Calculated properties

We ran DFT-LDA on a 2D sheet of PbSnSSe (Pm, No. 6) (2 layers) (remark: doubtful) and found that its IP is 5.17 eV.
When an InBiTe(010) slab (Pnma, No. 62) (8.9 Å film) is calculated with HISS, the IP is 4.86 eV.